Simulation summary

Calculations on the (312) twin boundary in rutile SnO2 with PBEsol (remark: from thin grains and few k-points, so it can be tenths of an eV off; the two grains' band edges are offset, which narrows the gap; a lower structure may exist; may depend on the cell's size) yield a highest filled level measured from the bulk valence band maximum of 0.38 eV and a lowest unoccupied level relative to the bulk conduction band minimum of -0.19 eV. Calculations on the Σ51 (551)[1-10] symmetric tilt grain boundary in diamond-cubic Si with r2SCAN (remark: from thin grains and few k-points, so it can be tenths of an eV off) yield a highest filled level measured from the bulk valence band maximum of -0.02 eV and a lowest unoccupied level relative to the bulk conduction band minimum of -0.12 eV. With PBEsol, we obtain for the Σ13 (320)[001] symmetric tilt grain boundary in diamond-cubic C (remark: from thin grains and few k-points, so it can be tenths of an eV off) a highest filled level measured from the bulk valence band maximum of -0.07 eV and a lowest unoccupied level relative to the bulk conduction band minimum of -0.65 eV. Calculations on the (211) twin boundary in rutile TiO2 with r2SCAN (remark: from thin grains and few k-points, so it can be tenths of an eV off; may depend on the cell's size) yield a highest filled level measured from the bulk valence band maximum of -0.06 eV and a lowest unoccupied level relative to the bulk conduction band minimum of 0.09 eV. Calculations on the β-Ga2O3 twin boundary with twin plane (-311) with PBEsol (remark: from thin grains and few k-points, so it can be tenths of an eV off; the two grains' band edges are offset, which narrows the gap) yield a highest filled level measured from the bulk valence band maximum of 0.22 eV and a lowest unoccupied level relative to the bulk conduction band minimum of -0.05 eV. With PBEsol, we obtain for the (-211) twin interface in monoclinic HfO2 (remark: from thin grains and few k-points, so it can be tenths of an eV off; the two grains' band edges are offset, which narrows the gap) a highest filled level measured from the bulk valence band maximum of 0.17 eV and a lowest unoccupied level relative to the bulk conduction band minimum of 0.19 eV. Calculations on the rock-salt MgO Σ3 (771)/(113)[1-10] asymmetric tilt grain boundary with PBEsol (remark: from thin grains and few k-points, so it can be tenths of an eV off; the two grains' band edges are offset, which narrows the gap) yield a highest filled level measured from the bulk valence band maximum of 0.63 eV and a lowest unoccupied level relative to the bulk conduction band minimum of -1.03 eV.